First-principles data

| compound | space group | functional | remark | result |
|---|---|---|---|---|
| NaLaHfSnO<sub>6</sub> | R3 | GGA-PBEsol | - | elastic Debye temperature θ<sub>D</sub> 432.9 K |
| ordered Cd<sub>0.5</sub>Zn<sub>0.5</sub>S<sub>0.625</sub>Se<sub>0.375</sub> | R3m | HISS | - | calculated minimum direct energy gap 2.102 eV |
| SiGe<sub>5</sub>P<sub>6</sub> | Cm | LDA | doubtful: it includes the strain energy of another functional's geometry | formation enthalpy 0.00 eV atom⁻¹ |
| aluminum tantalate | Cmmm | r²SCAN | - | lowest Γ-point phonon frequency excluding acoustic modes (imaginary reported as negative) 102.4 cm⁻¹ |